Calculated properties

[PBEsol on r2SCAN geometries] Ni2Al3 in P-3m1, no. 164, magnesium diffusing by the vacancy mechanism, on the Al sublattice, in a pair with one Al vacancy (remark: the same calculation in r2SCAN missed its lab check; an upper bound): activation energy of diffusion at a fixed vacancy concentration = 0.57 eV
[HSE06 hybrid DFT] anatase TiO2 in I41/amd, no. 141, vanadium on the titanium site, net spin moment: 1 μB for charge 0, 2 μB for charge -1 (remark: the host also self-traps holes; such energies were too low in their lab check): classical (Franck-Condon) emission energy for radiative hole capture at charge -1 = 2.00 eV
[PBEsol at r2SCAN's lattice] zinc-blende InP in F-43m, O on P's site next to P on In's site, charge +3, C3v symmetry, local vibrational mode: the 2nd highest of 5 found about its light atoms, 2-fold degenerate: harmonic wavenumber for a supercell of 64 lattice sites with single-k-point sampling = 404 cm^-1
[PBEsol on rescaled r2SCAN geometries] Al3Ir in P63/mmc, no. 194, unsupported 0.21-nm-thick nanosheet with (11-20) faces, made, 1 monolayer, 300 K, transport along [1-100] (remark: not checked against measurements; partly reconstructed from the ideal cut): width-normalised ballistic conductance for a chemical potential shift of -0.2 eV = 1.78 G₀/nm, width-normalised ballistic conductance for a chemical potential shift of -0.1 eV = 2.87 G₀/nm, width-normalised ballistic conductance for a chemical potential shift of +0.1 eV = 2.12 G₀/nm, width-normalised ballistic conductance for a chemical potential shift of +0.2 eV = 2.04 G₀/nm
[PBEsol on HSE06 geometries] α-quartz SiO2 in P3221, no. 154, complex formed by gallium on the silicon site and a lithium interstitial, charge -1, spin 1/2, about C1 symmetry, nucleus: O with 1 Si at 1.57 Å and 1 Ga at 1.88 Å, 1.88 Å from the atom with the most spin (remark: this charge is never the stable one): ¹⁷O isotropic hyperfine coupling constant = -110 MHz, anisotropic part b of the ¹⁷O hyperfine interaction (A∥ = a_iso + 2b) = -17.6 MHz, Voronoi spin population of the atom = 0.123 electrons
[r2SCAN ΔSCF on r2SCAN+rVV10 geometries] bare Ta(110) surface, surface Ta atom (bonded to H and 10 Ta, and to N and Si of the adsorbate; 0.2 Å above the adsorbate-free surface's top heavy atom) beside reacted trisilylamine (split into H3NSi3 (on Ta) and 6 × H (on Ta)), θ = 0.81 nm⁻² (remark: its lab check passed, but had no case like this; other products may be lower): Ta 4f7/2 binding energy (referenced to the Fermi level, calibrated to one measured line) = 22.52 eV, binding energy offset of the tantalum 4f7/2 photoemission peak from the substrate's own peak = 0.95 eV, Ta 4f7/2 CLS in the initial-state approximation, relative to the substrate peak = 0.97 eV, final-state term of ΔEB(Ta 4f7/2) relative to the substrate peak = -0.02 eV
[rev-vdW-DF2] bare Pt(111), ordered monolayer of the phosphonic acid C4H11O3P (R-PO(OH)2 → RPO3H* + ½ H2, R = butyl), 4.28 molecules per nm², 2 per cell (remark: this kind of calculation missed its lab check): z_max(molecules) − z_max(uncoated surface), excluding H atoms = 7.1 angstrom
[r2SCAN+rVV10//rev-vdW-DF2] H2O* → OH* + H* on acac-precovered Ir(111) (3.1 acac/nm²), 1.61 nm² cell, acac: acetylacetonate (remark: the same calculation in rev-vdW-DF2 missed its lab check on clean surfaces' barriers; the layer rearranges into a lower form than its reference; the layer has a lower arrangement that the search missed; the barrier may be too high, as the path starts above the reactants' lowest state; counts from the reactant's rearranged layer; the top may be too high, as its layer is in a higher form than the reactant's; the search may have missed a lower arrangement of the layer): activation energy (Ea) relative to the adsorbed reactant state = 1.07 eV
[r2SCAN meta-GGA] rutile GeO2 in P42/mnm, F on O's site next to Si on Ge's site, charge +1, C2v symmetry, local vibrational mode: the highest of 2, mostly of atoms other than the defect's Si and F (remark: its lab check passed, but had no case like this; may lie within the host's longitudinal optical band): wave number within the harmonic approximation = 901 cm^-1, harmonic LVM frequency ω with ³⁰Si instead of ²⁸Si as the defect Si atom = 899 cm^-1, harmonic wavenumber after ¹⁶O → ¹⁸O isotopic substitution of one oxygen atom 1.70 Å from the defect's silicon = 872 cm^-1
[r2SCAN+rVV10 on rev-vdW-DF2 geometries] bare hexagonal La2O3(0001), ordered monolayer of the thiol C10H5F17S (R-SH → RS* + H*, R = 1H,1H,2H,2H-perfluorodecyl, H* on a surface anion), 3.74 molecules per nm², 2 per cell (remark: not checked against measurements; includes a rearrangement of the surface): ΔE_rxn per molecule (vs uncoated surface + gas, negative if favourable) = -2.34 eV
[rev-vdW-DF2] pristine (10-10) face of GaN, ordered monolayer of the thiol C6H6S (R-SH → RS* + H*, R = phenyl, H* on a surface anion), 2.43 × 10¹⁴ molecules/cm², 2 per cell: number of adsorbate–surface bonds averaged over the molecules = 1.5 per molecule, mean bonding distance between sulfur in the molecule and gallium in the surface = 2.32 angstrom, molecule–substrate bond length d(C–Ga) = 2.33 angstrom
[r2SCAN+rVV10//rev-vdW-DF2] reaction Al(iPr-amd)I* → AlI* + iPr-amd* on Al-terminated NiAl(100), iPr-amd: N,N'-diisopropylacetamidinate (remark: this method puts whole depositions too far uphill): ΔE of reaction with adsorbates at infinite separation = -0.37 eV
[r2SCAN meta-GGA] a-In–Ga–Zn–O with cation ratio In:Ga:Zn = 1:2:1, Ga atom (bonded to 5 O; to 4 O without the defect; 3.34 Å from the defect) at an O vacancy with one H 3.3 Å away (charge -1; as H on metal; the missing O was bonded to 2 Ga and 1 Zn; the metals nearest to the vacant site are In at 1.5 Å, Ga at 1.8 Å, Zn at 2.1 Å, In at 3.2 Å and Ga at 3.3 Å) (remark: not checked against measurements; a learned potential made the glass; metals trap two of the electrons, and in HSE06 such forms are almost never as stable as charge +1; without the cell's charged background, about 0.2 eV higher per unit of positive charge; with the core hole its sign may differ): Ga 1s binding energy shift in the initial-state approximation, relative to the Ga mean in the pristine film = -0.15 eV, ΔEB(Ga 1s, initial state) with respect to the same site in the defect-free cell = -0.15 eV
[rev-vdW-DF2] pristine Co(0001), band of the symmetric Co-Cl stretch of Cl bonded to three Co (mixed with the motion of the slab's own bonds; one mode per cell) at the reacting site after the step MoO2Cl2 → MoO2Cl* + Cl*, supercell cross-section 0.8 nm² (remark: not checked against measurements; the product may have lower forms): IIR per cell (E ⊥ surface) = 0.7 km/mol
[binary-encounter-Bethe (BEB) theory on G0W0 levels//ωB97X-D3(BJ)] gaseous Ta(iPr)F4, name: tetrafluoro(isopropyl)tantalum (remark: not checked against measurements): rate coefficient for ionization by electron impact (Maxwell–Boltzmann distribution, k_BT_e = 2 eV) = 1.4e-16 m³/s, rate coefficient for ionization by electron impact (Maxwell–Boltzmann distribution, k_BT_e = 3 eV) = 1.6e-15 m³/s, rate coefficient for ionization by electron impact (Maxwell–Boltzmann distribution, k_BT_e = 5 eV) = 1.4e-14 m³/s, rate coefficient for ionization by electron impact (Maxwell–Boltzmann distribution, k_BT_e = 10 eV) = 8.9e-14 m³/s
[HSE06 hybrid DFT] nitrogen vacancy (V_N) in the vicinity of the Al2O3/Al0.25Ga0.75N(0001) interface, depth 6.1 Å in Al0.25Ga0.75N, interface 2 = N-polar (000-1) Al0.25Ga0.75N meeting Al2O3, 4 Ga nearest neighbours (remark: one site in one model; this method missed its lab check): effective correlation energy U_eff at charge state +1 = 2.43 eV, effective correlation energy U_eff at charge state 0 = -0.06 eV